Calculated properties

Formula & Space group & Functional & Remark & ΔE_f [eV per atom] \\
\hline
Fe-Ir compound Fe13Ir3 & P4/mmm & PET-OMat-S (machine-learned potential) & - & -0.03 \\
ZrTiNb2Ni4Si8 & I4mm & r2SCAN & - & -0.59 \\
Zr-Ag-Al compound ZrAgAl & P-62m & r2SCAN & - & -0.27 \\
TaRhNiZn & I-4m2 & WC & - & -0.44 \\
titanium silicide Ti3Si2 & P4/mbm & r2SCAN & - & -0.80 \\
ZnV4C2S & P-6m2 & N12 & doubtful: it includes the strain energy of another functional's geometry & -0.59 \\
SrRh2SiGe & P4/nmm & optB86b-vdW & doubtful: it includes the strain energy of another functional's geometry & -0.78 \\
copper zinc lead sulfide Cu2ZnPbS4 & Pmn21 & r2SCAN & - & -0.47 \\
SnSc6GeN & F-43m & r2SCAN & - & -0.89 \\
Nb-V-Cu compound Nb3VCu8 & C2/m & PBEsol & doubtful: it relaxed to a cell whose proportions differ from the given one's by over 8% & 0.11 \\
gallium aluminum nitride GaAl4N5 & I-4 & PET-MAD-S 1.6+D3(BJ) (machine-learned potential) & - & -1.49 \\
Yb-Zn-Sn compound YbZnSn & P63mc & optPBE-vdW & doubtful: it includes the strain energy of another functional's geometry & -0.60 \\